DFT results

crystal & symmetry & case & method & net spin on all the C atoms [electrons] & net spin on all the F atoms [electrons] & net spin on all the N atoms [electrons] & net spin on all the Si atoms [electrons] \\
\hline
4H-SiC & P6₃mc, #186 & N-F pair (N_C–F_C), 4H polytype, charge -1, spin 1/2, on the hexagonal site of C and the quasi-cubic site of C, about C1 symmetry & PBEsol on HSE06 geometries & 0.29 & 0.03 & 0.00 & 0.68 \\